Computed values

wurtzite GaN (space group P6_3mc), Sc_Ga–Mn_Ga pair, charge 0, spin 2, about Cs symmetry, nucleus: Mn with 4 N at 1.92 to 2.04 Å, part of the defect and with the most spin by hybrid DFT (HSE06) (remark: transition-metal guests' couplings missed their lab check; the orbital term is left out, and may be large) -> smallest-magnitude principal value of the ⁵⁵Mn hyperfine tensor -54.6 MHz, principal value of A(⁵⁵Mn) with the second-largest magnitude -110 MHz, A(⁵⁵Mn) principal value of largest magnitude -130 MHz, core-polarisation part of the ⁵⁵Mn Fermi contact term -234 MHz